First-principles data

1. Mo3Ir (Pm-3n, No. 223), (2 1 1)-oriented surface: GGA-PBEsol WF 4.6 eV
2. Sc3B4S (P-6m2, No. 187), (11-26)-oriented surface: r²SCAN WF 3.5 eV
3. FeSi-type PdGa, (2 1 0)-oriented surface: r²SCAN WF 4.7 eV
4. TiFeRuSi (F-43m), (110) surface, no spin: r²SCAN WF 4.4 eV
5. V3W (Pm-3n, No. 223), (1 1 1)-oriented surface: r²SCAN WF 4.0 eV
6. Rb3Au3Zn4 (P-3m1), (11-26) surface: r²SCAN WF 2.7 eV
7. SrCu2Si2 (I4/mmm), (103) surface: r²SCAN WF 3.5 eV
8. Hf3CN (Fddd, No. 70), (1 0 0)-oriented surface: r²SCAN WF 3.4 eV